Simulation summary

- SrTiO3 perovskite (1 Al replacing Ti, 1 H interstitial, 8-f.u. cell), lowest arrangement found, stress-free, space group P1, pseudocubic axes a ≤ b ≤ c: LDA (remark: the same calculation in r2SCAN+rVV10 missed its lab check; the cell is polar, so this may be a frozen ferroelectric's response; omits the quantum motion that keeps real SrTiO3 non-polar) soft-mode share of the ionic permittivity along a 0.22
- BaSnO3 (perovskite), (111) film at 0% biaxial strain, space group R-3c, pseudocubic axes a ≤ b ≤ c: LDA (remark: the same calculation in r2SCAN+rVV10 missed its lab check; its symmetry isn't settled; r2SCAN+rVV10 missed a lab check of how strain shifts anatase's soft mode) soft-mode share of the ionic permittivity along a 0.37, soft-mode share of the ionic permittivity along b 0.37, soft-mode share of the ionic permittivity along c 0.37